| Crystal | Space group | Case | experimental value | Method | Surface formation energy [J/m2] |
|---|---|---|---|---|---|
| P2Se3 | P21/c | (010) surface | - | r²SCAN+rVV10 | 0.16 |
| SiAs2O5 | Cmc2_1 | (100) surface plane | - | DFT-r2SCAN | 0.04 |
| RaAg2GeS4 | Ama2 | (120) surface plane | - | r²SCAN+rVV10 | 0.63 |
| CaPd5 | P6/mmm | (10-13) surface | - | DFT-r2SCAN | 1.49 |
| Ge5NbOF15 | P1 | (10-2) surface plane | - | r²SCAN+rVV10 | 0.17 |
| Al2O3 | P6_3/mmc | (10-12) surface plane | Al2O3 (phase not stated): mean surface energy = 0.905 J/m² (face) | DFT-r2SCAN | 1.59 |
| Ca8Hf3GeO16 | P21/m | (21-1) surface, another cut | - | DFT-r2SCAN | 0.97 |
| MgZn3Te4 | P-43m | (110) surface | - | r²SCAN+rVV10 | 0.44 |
| NiIn3 | Cm | (102) surface plane, spin-paired calculation | - | RPBE | 0.56 |
| BiHf7Si7BO32 | P-42m | (110) surface plane | - | r²SCAN+rVV10 | 1.31 |
| Ca7Mg2N6 | C2/m | (11-3) surface plane | - | r²SCAN+U | 0.88 |
| IrCu2Zn | C2/m | (131) surface | - | DFT-r2SCAN | 1.64 |